Calculated properties

Compound & Symmetry & System & Theory & Result \\
\hline
Ag4TeO5 & I4/m & (001) surface, 3.9 Å film & HSE06 & calculated smallest valence-to-conduction band gap at the same k-point 1.712 eV \\
tetragonal HfAgGe2 & P4/nmm & - & r2SCAN & DOS near EF (about ±0.4 eV) 0.379 states/eV per atom \\
orthorhombic Ti2Cr2CuTe8 & Imm2 & - & PBEsol & E_form -0.38 eV atom⁻¹ \\
(010)-oriented monoclinic Ta3MoAs3P surface & Cm & 5.0 Å film & r2SCAN & work function Φ 4.41 eV \\